Simulation summary

gaseous MgCp(NHtBu)⁻ (doublet, anion of: (tert-butylamido)(cyclopentadienyl)magnesium) was studied in ωB97X-D3(BJ) (remark: the ion is at best metastable), where its Hirshfeld charge on Mg equals 0.10 e, its Hirshfeld charge on the Cp ligand equals -0.57 e, its Hirshfeld fragment charge, NH-t-Bu equals -0.54 e, its Hirshfeld spin population on the Mg atom equals 0.72, its Hirshfeld α − β electron population of the cyclopentadienyl ligand equals 0.18 and its Hirshfeld spin population on the tert-butylamino group equals 0.11. gaseous Mg(NEtMe)2⁻ (doublet, anion of: bis(ethylmethylamido)magnesium) was studied in ωB97X-D3(BJ), where its Hirshfeld charge on Mg equals 0.12 e, its Hirshfeld charge on each ethylmethylamido ligand equals -0.56 e, its Hirshfeld spin population on the Mg atom equals 0.80 and its Hirshfeld spin population on each ethylmethylamido ligand equals 0.1.